Simulation summary

Compound  Symmetry  Case  Functional  Remark  WF [eV]  experiment
GeLaPt2Si  -  (010) surface slab, approximately 11 Å in thickness, {100}-oriented with respect to the parent tetragonal axes  DFT-PBE  -  3.99  -
CGe2Si3(100)  I-4m2  t_film = 5.4 Å  DFT (LDA)  -  5.02  -
GaMgN(100)  P4/nmm  t_film = 4.8 Å  PBEsol+D3(BJ)  doubtful  4.17  -
BiNa  -  (110) surface slab, ≈12-Å-thick layer, film plane {100} in the underlying cubic frame, outermost Na exchanged for Ag  DFT (r2SCAN)  -  4.50  -
ZrTiFe2H2  Amm2  (010) surface, 6.0 Å film  DFT (r2SCAN)  doubtful  3.60  -
ordered PtGe0.5Si0.5(100)  Pmma  t_film = 7.3 Å  DFT-PBEsol  -  4.94  -
Al2CoMn  -  (110) surface slab, thickness of about 8 Å, with substitution of the outermost Al by Sn  DFT (r2SCAN)  doubtful  4.27  -
Ge6V2W(001)  C222  t_film = 6.6 Å  DFT-PBE  -  4.35  -
CuZn(11-20)  R-3m  t_film = 7.9 Å  PBE+D3  -  4.10  -
Co3Fe3NiPd2(10-10)  P31m  t_film = 11.5 Å  DFT-PBEsol  -  4.49  -
cuprostibite (dicopper antimonide)  -  (001) surface plane, t_film = 12.3 Å  PBE+D3(BJ)  -  4.40  -
ε-tantalum nitride(10-10)  P-62m  t_film = 7.5 Å  DFT-PBEsol  -  4.38  TaN (phase not stated): work function = 4.3 eV (film, approximate, gate metal)